Simulation summary

Compound, System, Theory, Remark, Binding energy E_b of the oxygen 1s level with respect to the vacuum level on a scale anchored to one measured peak [eV], O 1s binding energy shift relative to the substrate peak [eV]
α-cristobalite SiO2(101) with 4.9 Cl per nm², surface O atom (bonded to 2 Si; 1.9 Å below the surface's top heavy atom; one of 4 alike), HSE06 ΔSCF on r2SCAN+rVV10 geometries, "its lab check passed, but had no case like this", 538.46, 0.05